First-principles data

crystal  symmetry  case  functional  remark  result
α-cristobalite SiO2(101) with 4.9 single silanols per nm²  -  reaction O-H* + Si2Cl6 → O-SiCl3* + SiHCl3 (first ligand exchange; SiCl3 = trichlorosilyl), 1.63 nm² cell  transition-state theory on HSE06-D3(BJ)//r2SCAN+rVV10 with a ωB97M-V cluster correction  r2SCAN+rVV10 missed its lab check on barriers; a higher saddle may lie on the way  log10 of the reaction rate per free site (s⁻¹) from the gas phase at 1 Torr and 100 °C -11.4; log10 of the reaction rate per free site (s⁻¹) from the gas phase at 1 Torr and 200 °C -9.1; log10 of the reaction rate per free site (s⁻¹) from the gas phase at 1 Torr and 300 °C -7.6; log10 of the reaction rate per free site (s⁻¹) from the gas phase at 1 Torr and 400 °C -6.5; decadic logarithm of the unimolecular rate constant (s⁻¹) for reaction of the adsorbed complex at 100 °C -7.1; decadic logarithm of the unimolecular rate constant (s⁻¹) for reaction of the adsorbed complex at 200 °C -3.0
RbAu<sub>5</sub>  P6/mmm, No. 191  at the r2SCAN equilibrium geometry  r2SCAN + SOC + Boltzmann transport with a constant mean free path  not checked against measurements  transverse Lorentz-force magnetoresistance Δρ/ρ (mean over three axes, B × MFP = 100 T nm) 2.1 %; transverse Lorentz-force magnetoresistance Δρ/ρ (mean over three axes, B × MFP = 1000 T nm) 49 %; three-axis-averaged longitudinal orbital magnetoresistance at Bλ = 100 T·nm 0.97 %; three-axis-averaged longitudinal orbital magnetoresistance at Bλ = 1000 T·nm 19 %
amorphous In-Zn mixed oxide with a molar In-to-Zn ratio of 1:3  -  O atom (bonded to 1 In and 3 Zn; 3.01 Å from the defect) at an O vacancy (charge 0; the missing O was bonded to 2 In and 1 Zn; nearest metals Zn at 1.6 Å, In at 1.9 Å, In at 2.3 Å, Zn at 2.7 Å and Zn at 3.1 Å)  r²SCAN  such values missed their lab check; a learned potential made the glass; it may ionize in a larger cell; the sign means little, as η is near 1  C_Q(¹⁷O) -2.11 MHz; quadrupolar asymmetry parameter η<sub>Q</sub> 0.99
hydroxylated m-ZrO<sub>2</sub>(-111) surface (4.5 bridging OH/nm²)  -  reaction [C6H6N]* + Ru(EtCp)2 → EtCp* + [C6H6N]Ru(EtCp)* (Ru(EtCp)2 = bis(ethylcyclopentadienyl)ruthenium) at a full inhibitor layer of aniline (bound by aniline + OH* → C6H6N* + H2O; 2.3 per nm²), in-plane cell area 1.33 nm², pressure of the gas 10 Pa  transition-state theory on HSE06-D3(BJ)//r2SCAN+rVV10  not checked against measurements; from a constrained structure, not a true saddle; the product can fall back, so it assumes a further step that takes 1 s; with estimated vibrations  base-10 logarithm of the per-site net rate in s⁻¹ at 150 °C, assuming no competing reactions -24.8; base-10 logarithm of the per-site net rate in s⁻¹ at 250 °C, assuming no competing reactions -22.9; base-10 logarithm of the per-site net rate in s⁻¹ at 350 °C, assuming no competing reactions -21.6
gaseous MoCl4I  -  name: tetrachloroiodomolybdenum  binary-encounter-Bethe (BEB) theory on Hartree-Fock orbitals with an ωB97M-V threshold  not checked against measurements; its ionization threshold is unsure; Hartree-Fock's electronic state may differ from DFT's  σ<sub>ion</sub> (total, electron impact, 10 eV) 0.0764 Å²; σ<sub>ion</sub> (total, electron impact, 12 eV) 0.520 Å²; σ<sub>ion</sub> (total, electron impact, 15 eV) 2.77 Å²; σ<sub>ion</sub> (total, electron impact, 20 eV) 7.90 Å²; σ<sub>ion</sub> (total, electron impact, 30 eV) 14.5 Å²; σ<sub>ion</sub> (total, electron impact, 50 eV) 19.5 Å²
a-InGaZnO<sub>4</sub> cooled at a rate of 270 × 10¹² K/s  -  O atom (bonded to 4 Zn at 1.92 to 2.21 Å), defect-free quenched configuration #2  LAK on r2SCAN geometries  such values missed their lab check; a learned potential made the glass  C_Q(¹⁷O) -2.62 MHz
amorphous Al<sub>2</sub>O<sub>3</sub> surface with an OH density of 7.2 nm⁻²  -  reaction C8H17S* → C8H16 + SH* at a full inhibitor layer of 1-octanethiol (bound by OctSH + OH* → C8H17S* + H2O; 4.5 per nm²), 1.11 nm² surface unit cell  transition-state theory on r2SCAN+rVV10  this method missed its lab check on layers' densities and losses; one patch of a glass that a learned potential made; the slab has a lower form; with estimated vibrations  log10 of the forward pre-exponential factor (in s⁻¹) at 250 °C 13.7; lg(k<sub>forward</sub>/s⁻¹) at 250 °C -7.1
bare Mo(110) surface  -  reaction MoO2(acac)2 → MoO(acac)2* + O* (MoO2(acac)2 = bis(acetylacetonato)dioxomolybdenum) at a full inhibitor layer of butanethiol (bound by BuSH → C4H9S* + ½ H2; 5.9 per nm²), less one molecule per cell,, 1.54 nm² surface unit cell  r2SCAN+rVV10  not checked against measurements; the inhibitors move aside, over an unknown barrier; the top may be a constrained point on the way into the layer  TS energy relative to separated reactants 1.55 eV; shift of the transition-state energy by the inhibitor, inhibited less uninhibited surface, each at its best site 7.90 eV
cyclo[CCCH<sub>2</sub>CH<sub>2</sub>CCHCH<sub>2</sub>CH<sub>2</sub>]* → cyclo[CCCH<sub>2</sub>CH<sub>2</sub>CHCCH<sub>2</sub>CH]* + H* on Ir(211)  -  -  optB88-vdW//rev-vdW-DF2  not checked against measurements  ΔE of reaction with adsorbates at infinite separation -0.19 eV
beta-Si3N4  P63/m  Au on Si's site, charge 0, spin 1/2, about C1 symmetry, nucleus: N with 3 Si at 1.78 to 1.81 Å, 3.15 Å from the atom with the most spin  PBEsol on HSE06 geometries  the ground state is unsure  a<sub>iso</sub>(¹⁴N) 4.09 MHz; ¹⁴N dipolar HFCC A<sub>dip</sub> (A∥ = A<sub>iso</sub> + 2A_dip) 1.37 MHz; e²Qq/h (¹⁴N) -1.11 MHz; N↑ − N↓ in the atom's Voronoi cell 0.026 electrons
monoclinic hafnium oxide  P2<sub>1</sub>/c, No. 14  complex formed by the O vacancy and a Mg dopant on a Hf site, charge 0, on the O site with 3 Hf at 2.04 to 2.14 Å, atom: Hf with 6 O at 2.02 to 2.15 Å, 2.3 Å from the defect  r²SCAN  -  ground-state q<sub>Bader</sub>(Hf) 2.60 e; Δq<sub>Bader</sub>(Hf) relative to the pristine bulk -0.05 e
hydroxylated anatase TiO2(001), with 4.7 terminal OH per nm²  -  Mo atom (in F5Mo; bonded to 5 F, and to O of the surface) of reacted MoF6 (split into F5MoO (with O from the slab, on Ti) and F (on Ti)), coverage 0.78 per nm²  r2SCAN on r2SCAN+rVV10 geometries  the real surface's full reconstruction is left out; other products may be lower; less sure, as electrons probably drifted into a level that the hole pulls down  Mo Bader charge (core-hole state, incl. hole charge) 2.71 e; increase in the adsorbate's Bader electron population with the core hole (an overestimate of the charge transfer) 0.90
half-Heusler MgAuSn  F-43m  averaged over orientations, single crystal with fully diffuse surfaces  RPBE + a Boltzmann size-effect model  not checked against measurements; its bulk resistivity comes from a calculation that missed its lab check  295 K resistivity of a square nanowire, 5 nm × 5 nm cross-section 34.5 μΩ-cm; 295 K resistivity of a square nanowire, 10 nm × 10 nm cross-section 21.8 μΩ-cm; 295 K resistivity of a square nanowire, 20 nm × 20 nm cross-section 15.4 μΩ-cm; 295 K resistivity of a square nanowire, 50 nm × 50 nm cross-section 11.6 μΩ-cm
Zn at the coincidence interface of Ru(0001) with bcc Ta(110)  -  one solute atom per 0.76 nm², matched at 6:5 surface cells, rotated by 19.5°, Ta strained by 0.2% and -1.8%  GGA-PBEsol  the same calculation in r2SCAN missed its lab check; an idealized interface, with no sites tried inside the Ta; the conductor would break within itself first  Δ(2γ_int) per solute atom in the Rice-Wang model, solute on the Ru fracture surface (negative = embrittling) -0.94 eV
bare W(110)  -  reaction MoCl5 → MoCl5* (between the inhibitors) at a full inhibitor layer of 1-hexene (bound by BuCHCH2 → C6H11* + ½ H2; 3.4 per nm²), 1.48 nm² cell, gas at 10 Pa  transition-state theory on optB88-vdW//r2SCAN+rVV10  not checked against measurements; from a constrained structure, not a true saddle; the adsorbed precursor is ionized, so this holds only at about one per cell; the inhibitors move aside, over an unknown barrier; the top may be a constrained point on the way into the layer; with estimated vibrations  log10 of the first-order rate constant for reaction of the adsorbed species, in s⁻¹, at 400 °C 5.2
polar orthorhombic (Pca21) HfO2 with Al on 12.5% of the cation sites and compensating vacancies on 3.12% of the O sites, with the dopants filling adjacent cation planes in turn, normal to the polar phase's a axis  -  stress-free, Hf28Al4O62 cell  r2SCAN+rVV10  not checked against measurements  unit-cell edge length a 5.236 Å; b-axis lattice parameter 4.985 Å; c-axis lattice parameter 5.039 Å
gas-phase reaction V(OMe)4 + NH3 → V(NH2)(OMe)3 + MeOH  -  -  transition-state theory on CCSD(T)//PBE0-D3(BJ)  not checked against measurements; the barrier from the reactants' complex may be much higher  log10 of the pseudo-first-order rate constant in s⁻¹ at 100 Pa of co-reactant and 200 °C -3.7; log10 of the pseudo-first-order rate constant in s⁻¹ at 100 Pa of co-reactant and 300 °C -2.6; log10 of the pseudo-first-order rate constant in s⁻¹ at 100 Pa of co-reactant and 400 °C -1.8
bare C54-TiSi2(001)  -  C atom (bonded to 3 H and C; C-C 1.52 Å) of intact adsorbed acetylacetone (enol), coverage 0.64 per nm²  PBEsol ΔSCF on r2SCAN+rVV10 geometries  not checked against measurements; the thin slab distorts; the surface is metastable, as it has a lower form  core-level C 1s binding-energy shift (relative to C bonded to 3 H and C in gaseous Hacac, 1.49 Å from its heavy neighbour, after adding the adsorbate-free surface's work function) -2.17 eV
single Pb atom on free-standing pristine h-BN monolayer  -  at the transition state for crossing the sheet  r2SCAN+rVV10  -  atom-to-midplane distance of the sheet 0.38 Å; electrons lost by Pb according to Bader charge analysis 0.75 e; site-projected moment of Pb (Hirshfeld scheme) 0.00 μB; total magnetic moment 0 μB; nearest-neighbor Pb–N distance 2.14 Å; nearest-neighbor Pb–B distance 2.17 Å
clean rutile SnO<sub>2</sub>(110) surface  -  etch step CH3Cl(g) → CH3 (on 1 O) + Cl (on 1 Sn) (CH3Cl breaking its C-Cl bond), 1.29 nm² supercell  transition-state theory on rev-vdW-DF2//r2SCAN+rVV10  not checked against measurements; sensitive to the slab's thickness  log10 of the reaction rate per free site in s⁻¹ from the gas phase at 1 Torr and 250 °C -1.5; log10 of the reaction rate per free site in s⁻¹ from the gas phase at 1 Torr and 600 °C -0.2; decadic logarithm of the barrier-crossing rate constant in s⁻¹ from the adsorbed state at 25 °C -6.3; decadic logarithm of the barrier-crossing rate constant in s⁻¹ from the adsorbed state at 250 °C 1.5; decadic logarithm of the barrier-crossing rate constant in s⁻¹ from the adsorbed state at 600 °C 5.6
near-interfacial Ge DB with three back bonds to Si in a stack of SiO<sub>2</sub> on strain-relaxed (001) Si<sub>0.75</sub>Ge<sub>0.25</sub>  -  0.5 Å into the Si0.75Ge0.25 from interface 2, total charge 0, reaction: Ge• + H2 → Ge-H + H  r2SCAN+rVV10  one path at one site in one model; the end was held apart, and is no minimum; a doubtful saddle; no saddle lies above both ends; the same calculation in HSE06 missed its lab check  backward barrier 0.00 eV
free pair of neutral gold and bismuth atoms  -  lowest electronic state found, unrestricted calculation  scalar-relativistic r2SCAN  -  net number of unpaired spins at a separation of 1.1 Å 0.00; net number of unpaired spins at a separation of 1.2 Å 0.00; net number of unpaired spins at a separation of 1.3 Å 2; net number of unpaired spins at a separation of 1.4 Å 2; net number of unpaired spins at a separation of 1.5 Å 2; net number of unpaired spins at a separation of 1.6 Å 2
SiO<sub>2</sub>/Si(001) (model 3)  -  added F atom (bonded to 1 Si at 1.59 Å; 1.8 Å into the amorphous SiO2 from the interface) at a regular Si-Si bond with added F (charge 0; spin moment 1 μB; 0.5 Å into the Si from the interface) in a stack  r2SCAN ΔSCF on HSE06 geometries  atoms' shifts narrowly missed their lab check; one small model of the interface; the mean of any spin-split line; the passivant doesn't stay bonded at the defect; the named bond stays whole, and another breaks  F 1s binding energy relative to the Si valence band maximum, calibrated to one experimental peak 686.44 eV
amorphous In-Ga-Zn-O (In:Ga:Zn = 10:1:1)  -  In atom (neighbours O at 2.15, 2.16, 2.17 and 2.17 Å; nearest metal In at 3.24 Å; 1.95 Å from the defect) with the most spin in its sphere at an O vacancy (charge +1; the missing O was bonded to 3 In; nearest metals In at 2.0 Å, In at 2.2 Å, In at 2.3 Å, In at 3.1 Å and In at 3.6 Å)  LAK on r2SCAN geometries  not checked against measurements; a learned potential made the glass; it may ionize in a larger cell; the isotropic part lacks core polarization; this form is never the stable one in HSE06  isotropic ¹¹⁵In HFCC 2506 MHz; principal value of A(¹¹⁵In) with the smallest magnitude 2427 MHz; A<sub>mid</sub>(¹¹⁵In) (hyperfine principal value of intermediate magnitude) 2432 MHz; ¹¹⁵In A-tensor principal value (largest by absolute value) 2659 MHz
OH-terminated disordered RuO<sub>2</sub> layer on Ru(0001) at 3.8 OH/nm², modelling native ruthenium oxide  -  reaction Ru(tmm)(CO)3 → Ru(tmm)(CO)2* + CO (Ru(tmm)(CO)3 = tricarbonyl(trimethylenemethane)ruthenium) at a full inhibitor layer of bis(dimethylamino)dimethylsilane (bound by SiMe2(NMe2)2 + H* → SiC4H12N* + C2H7N; 1.9 per nm²), in-plane cell area 1.57 nm², pressure of the gas 10 Pa  transition-state theory on rev-vdW-DF2//r2SCAN+rVV10  not checked against measurements; a spectator ligand has slipped on or left its metal; from a constrained structure, not a true saddle; its electronic state is in doubt; one patch of a glass that a learned potential made; the constraint may raise the top; the true top may be higher; with estimated vibrations  base-10 logarithm of the per-site net rate in s⁻¹ at 150 °C, assuming no competing reactions -31.3; base-10 logarithm of the per-site net rate in s⁻¹ at 250 °C, assuming no competing reactions -25.6; base-10 logarithm of the per-site net rate in s⁻¹ at 350 °C, assuming no competing reactions -21.6
gas-phase ion-pair dissociation e⁻ + SiClI → SiCl⁺ + I⁻ + e⁻  -  -  CCSD(T)//ωB97X-D3(BJ)  not checked against measurements  minimum energy thermochemically required for the reaction at 0 K 7.23 eV
single S dopant replacing a host atom 2.2 Å under the Nb(110) surface  -  -  RPBE on rescaled rev-vdW-DF2 geometries  the same calculation in rev-vdW-DF2 missed its lab check on pure metals; a whole plane shifted sideways, so it may depend on the slab's size  incorporation energy of S in place of Nb (vs. gaseous H<sub>2</sub>S less H<sub>2</sub> for S, crystalline Nb for the removed atom) 0.11 eV; ΔE<sub>seg</sub> (this site minus the equivalent site at 4.6 Å depth) 0.03 eV
reaction Ta(N(CH3)2)3(NH2)* → Ta(HN(CH3)2)(N(CH3)2)2(NH)* on N-terminated ε-TaN(10-11)  -  -  r2SCAN+rVV10//rev-vdW-DF2  this method puts whole depositions too far uphill  ΔE of reaction with adsorbates at infinite separation -0.17 eV
splitting of a free ClO<sub>2</sub> molecule into neutral ClO and O fragments  -  -  r2SCAN-D4//ωB97X-D3(BJ)  not checked against measurements  bond cleavage energy at 0 K 2.83 eV
Ca:ZrO<sub>2</sub> in the antipolar Pbca phase, 3.12 cation% Ca, with compensating V_O on 1.56% of O sites  -  polar-phase (001) in-plane lattice, ε<sub>∥</sub> = -3%, this phase in its lowest-energy epitaxial orientation, single quasirandom Zr<sub>31</sub>CaO<sub>63</sub> supercell  r2SCAN+rVV10  not checked against measurements  energy difference from the polar Pca2_1 film, E − E<sub>film</sub>(Pca2_1) -84.7 meV per formula unit
gas-phase dissociative ionization e⁻ + TaCl5(thf) → TaCl5⁺ + THF + 2 e⁻  -  thf: tetrahydrofuran  PBE0-D3(BJ)//ωB97X-D3(BJ)  not checked against measurements  minimum energy thermochemically required for the reaction at 0 K 11.18 eV
BaRh<sub>3</sub>Pb<sub>6</sub>  Cmcm, No. 63  r2SCAN-relaxed structure, c < a < b  HSE06 + Boltzmann transport with a constant relaxation time  the same calculation in r2SCAN missed its lab check on Hall coefficients for a constant mean free path; the mean Hall coefficient's sign depends on the scattering that is assumed; so anisotropic that a polycrystal's value can lie far from the mean  ordinary low-field Hall coefficient R<sub>H</sub> for B ∥ a at 295 K (negative for electrons) 3.42 ×10⁻¹⁰ m³/C; ordinary R<sub>H</sub> (B ∥ b, B → 0, 295 K) 4.43 ×10⁻¹⁰ m³/C; low-field ordinary R<sub>H</sub> (295 K, H ∥ c) 5.22 ×10⁻¹⁰ m³/C; orientation-averaged normal Hall coefficient at 295 K (low field, negative for n-type conduction) 4.35 ×10⁻¹⁰ m³/C